With r2SCAN+rVV10, we obtain for SiH3(NiPr2) adsorbed on a freestanding MoS2 monolayer with one S vacancy per 16 top-layer S sites (coverage 0.72 per nm², intact) a d_min(H_ads···S_surf), nonbonded of 2.86 Å.